Simulation summary

Calculations on an I-for-Se substitution in a sheet of PtSe2 (1/24 substitution) with PBEsol (remark: doubtful) yield a work function φ of 4.52 eV.
With r2SCAN, we obtain for a sheet of Ge4SSeTe2 in Pm (1 layer thick) a computed band-gap energy of 0.59 eV.
With rev-vdW-DF2, we obtain for a sheet of CuSn3O4 in I4mm (2 layers) a total magnetic moment per atom of 0.06 μB/atom.
With RPBE, we obtain for the (10-11) surface of corundum-type In2O3 in R-3c (9.2 Å film) an E_vac − E_CBM of 5.54 eV. In experiments on In2O3 (Ia-3), the electron affinity is 4.5 eV.
With PET-MAD-S 1.6 (machine-learned potential), we obtain for MgCdZn2Te4 in Pmm2 a cell volume per atom of 31.3 Å³ per atom.
With PET-OMAD-S (machine-learned potential), we obtain for ordered CdTe0.75Se0.25 in P-43m a Hill-averaged shear modulus GH of 13.16 GPa, a Hill Young's modulus EH of 35.84 GPa, an energy of mixing ΔE_mix (reference states: CdTe and CdSe, both in space group F-43m) of 10.43 meV per atom, a Poisson's ratio (Hill) of 0.361, a longitudinal wave speed cL in a polycrystal of 3.235 km/s and a polycrystalline shear wave velocity of 1.508 km/s.
With vdW-DF-cx, we obtain for neutral Ca on the Pt site in post-perovskite CaPtO3 (supercell size: 30 atoms) a net spin magnetic moment per cell of 1.981 Bohr magnetons and a largest on-site spin moment of 0.257 Bohr magnetons.
With GW (G0W0 from PBE), we obtain for zinc-blende GaP in F-43m a computed band-gap energy of 2.08 eV. As measured, it has a band gap of 2.25 eV (p-type).
With PBEsol+D3(BJ), we obtain for a neutral vacant O site (4-fold site) in Cd2Sb2O7 in Fd-3m (supercell size: 44 atoms) a computed HOMO-LUMO gap of 0.000 eV.
With SevenNet-0 (machine-learned potential), we obtain for K2Na3Ag3Se4 in Cm a cell volume per atom of 29.3 Å³ per atom.
With PBE+D3(BJ), we obtain for a sheet of Hg2PI in R3m (1 layer) an electronic DOS in a window of about ±0.2 eV centered on the Fermi energy of 0.047 states/eV per atom.
With LAK, we obtain for a delafossite AgInO2(11-20) slab (8.2 Å slab) an E_vac − E_CBM of 4.33 eV.
With r2SCAN, we obtain for an ordered PdGe0.5Si0.5(100) slab in Pmn21 (8.7 Å slab) (remark: doubtful: it includes the strain energy of another functional's geometry) an E_surf of 1.29 J m⁻².
With PBE+D3, we obtain for the (110) surface of Li2AuSn in F-43m (9.1 Å film) (remark: doubtful: it includes the strain energy of another functional's geometry) an E_surf of 1.05 J m⁻².
Calculations on a Ge-for-Sb substitution in InAlPSb in R3m (25% Ge doping) with r2SCAN+rVV10 yield an electronic DOS in a window of about ±0.4 eV centered on the Fermi energy of 0.129 states/eV per atom.
Calculations on LiCuTi4S8 in F-43m with PET-OMat-S (machine-learned potential) yield an E_f of -1.26 eV/atom.